{"compound": "V₂O₂F₃", "space_group": "P1̄", "method": "r2SCAN+U", "formation enthalpy [eV atom⁻¹]": -2.88}
{"compound": "RbCoBr₄", "space_group": "I4₁/amd", "method": "r2SCAN+U+rVV10", "formation enthalpy [eV atom⁻¹]": -0.87}
{"compound": "NH₄F-III", "method": "r2SCAN+rVV10", "formation enthalpy [eV atom⁻¹]": -0.96, "experiment": "NH4F (solid, P63mc): formation enthalpy = -463.96 kJ/mol (298 K)"}
{"compound": "Ba2CaMg2", "space_group": "P21/m", "method": "DFT (r2SCAN)", "formation enthalpy [eV atom⁻¹]": -0.01}
{"compound": "Rb₃TeBr", "space_group": "Pnma", "method": "r2SCAN+rVV10", "formation enthalpy [eV atom⁻¹]": -1.49}
{"compound": "Cu₂MgV₂O₈", "space_group": "C2/m", "method": "DFT (r2SCAN)", "formation enthalpy [eV atom⁻¹]": -2.07}
{"compound": "CsLaTa2O7", "space_group": "P4/mmm", "method": "DFT (r2SCAN)", "formation enthalpy [eV atom⁻¹]": -3.22}
{"compound": "BaCaCuSi₃", "space_group": "Fmmm", "method": "DFT (r2SCAN)", "formation enthalpy [eV atom⁻¹]": -0.48}
{"compound": "PdCrTe₆", "space_group": "P1̄", "method": "r2SCAN+rVV10", "formation enthalpy [eV atom⁻¹]": -0.17}
{"compound": "Sr₅Ag₄In", "space_group": "P4/mmm", "method": "DFT (r2SCAN)", "formation enthalpy [eV atom⁻¹]": -0.29}
{"compound": "NaCa₂CeO₄", "space_group": "I4/mmm", "method": "r2SCAN+U", "formation enthalpy [eV atom⁻¹]": -3.12}
{"compound": "CuAu₃Ga", "space_group": "P1̄", "method": "DFT (r2SCAN)", "formation enthalpy [eV atom⁻¹]": -0.08}
{"compound": "TlFeUSe₃", "space_group": "Cmcm", "method": "r2SCAN+rVV10", "formation enthalpy [eV atom⁻¹]": -0.94}
{"compound": "Tl-2212 (Tl₂Ba₂CaCu₂O₈)", "method": "DFT (r2SCAN)", "formation enthalpy [eV atom⁻¹]": -1.71}
{"compound": "Rh₄Pt₃Zn", "space_group": "C2/m", "method": "DFT (r2SCAN)", "formation enthalpy [eV atom⁻¹]": -0.12}
{"compound": "K₄NaCd₃F₁₂", "space_group": "Im3̄m", "method": "DFT (r2SCAN)", "formation enthalpy [eV atom⁻¹]": -2.61}
{"compound": "Sr₂CdZn₄Sn₃", "space_group": "P4̄m2", "method": "DFT (r2SCAN)", "formation enthalpy [eV atom⁻¹]": -0.40}
{"compound": "SrCo₂SbF₈", "space_group": "P1̄", "method": "r2SCAN+U", "formation enthalpy [eV atom⁻¹]": -2.53}
{"compound": "RaPbZrTiO₆", "space_group": "P4mm", "method": "DFT (r2SCAN)", "formation enthalpy [eV atom⁻¹]": -2.99}
{"compound": "Mg₄Au₂Ga₅", "space_group": "P2/m", "method": "DFT (r2SCAN)", "formation enthalpy [eV atom⁻¹]": -0.26}
{"compound": "Ba2NpTiO6", "space_group": "Fm-3m", "method": "r2SCAN+U", "formation enthalpy [eV atom⁻¹]": -3.42}
{"compound": "ScZr₂Sn", "space_group": "P4/mmm", "method": "DFT (r2SCAN)", "formation enthalpy [eV atom⁻¹]": -0.40}
{"compound": "Y₈CuIn₃", "space_group": "P6₃mc", "method": "DFT (r2SCAN)", "formation enthalpy [eV atom⁻¹]": -0.42}
{"compound": "Cs₄NpBr₇", "space_group": "C2/m", "method": "r2SCAN+rVV10", "formation enthalpy [eV atom⁻¹]": -1.99}